Calculated properties

1. InNa₂NpS₄ [P2/m]: DFT (r2SCAN) formation energy per atom -1.5 eV per atom
2. BaMgCo2F8 [P-1]: r²SCAN+U formation energy per atom -3.1 eV per atom
3. CuGaLa₃Se₇ [P6₃]: r²SCAN+rVV10 formation energy per atom -1.7 eV per atom
4. Ag₂GaMgS₄ [I-4]: DFT (r2SCAN) formation energy per atom -0.7 eV per atom